Computed values

crystal  space group  system  method  average volume per atom [Å^3/atom]
Zn16H  P3m1  no spin  r²SCAN  14.1